Calculated properties

Task: estimate the r²SCAN+D3(BJ) result for Sn3Ge4C (space group P3m1).
Answer: density of states within about 0.2 eV of the Fermi energy 0.120 states/eV per atom

Q: What does DFT-LDA give for hexagonal CuNiTa (space group #194)?
A: The density of states within about 0.2 eV of the Fermi energy is 0.732 states/eV per atom.

Q: What does GGA-PBEsol give for cubic SiZn2 (space group #225) (biaxially strained by +2% in the (001) plane)?
A: The density of states within about 0.2 eV of the Fermi energy is 0.222 states/eV per atom, the Fermi velocity averaged over the Fermi surface is 9.885 10⁵ m/s, the E(ε) − E(0) is 3.838 meV per atom and the direction-averaged in-plane stress σip (positive for tension) is 1.531 GPa.

Task: estimate the r2SCAN meta-GGA result for tetragonal As2Ir2Sr (space group #139) (lattice parameters set to SrNi2As2 values).
Answer: density of states within about 0.2 eV of the Fermi energy 0.461 states/eV per atom, Drude ħω_p (rms average over x, y and z) 4.189 eV, ħω_p,ab 3.774 eV, Drude ħω_p (c-axis component) 4.915 eV, ⟨ρλ⟩ (orientational average) 17.92 10⁻¹⁶ Ω m² and basal-plane ρλ 20.27 10⁻¹⁶ Ω m²

Q: What does HSE06 hybrid DFT give for tetragonal CoRhTaZn (space group #119) (at 5 gigapascals)?
A: The density of states within about 0.2 eV of the Fermi energy is 0.246 states/eV per atom and the Fermi velocity averaged over the Fermi surface is 7.161 10⁵ m/s.

Task: estimate the r2SCAN meta-GGA result for cubic CoInMn2 (space group #216) (biaxially strained by -0.5% in the (111) plane) (remark: not the ground state).
Answer: density of states within about 0.2 eV of the Fermi energy 0.759 states/eV per atom, Fermi velocity averaged over the Fermi surface 3.202 10⁵ m/s, spin polarization near the Fermi level -48.12 %, largest on-site spin moment 3.794 Bohr magnetons, E(ε) − E(0) 0.426 meV per atom and direction-averaged in-plane stress σip (positive for tension) -1.083 GPa

Q: What does HSE06 hybrid DFT give for orthorhombic Ag4CaP2 (space group #65) (at 2.5 gigapascals)?
A: The density of states within about 0.2 eV of the Fermi energy is 0.186 states/eV per atom.

Q: What does TPSS give for monoclinic MgSb2Si (space group #8)?
A: The density of states within about 0.2 eV of the Fermi energy is 0.094 states/eV per atom.